Computed values

formula; symmetry; system; functional; quadrupole coupling eQVzz/h of ¹⁴N [MHz]; net spin on the atom (in its Voronoi cell) [electrons]
wurtzite AlN; P63mc; Y on Al's site next to interstitial N, charge 0, spin 1/2, about Cs symmetry, nucleus: N with 4 Al at 1.85 to 1.91 Å, 2.72 Å from the atom with the most spin, mean of 2 alike; r2SCAN on HSE06 geometries; -0.70; 0.013